Calculated properties

delafossite CuYO2 (space group R-3m), +4.5% shear strain between [0001] and [1-100]; GGA-PBEsol; mean distance to the closest neighbouring atom 1.923 Å; shortest Y nearest-neighbour distance 2.268 Å; maximum first-shell bond length around yttrium 2.269 Å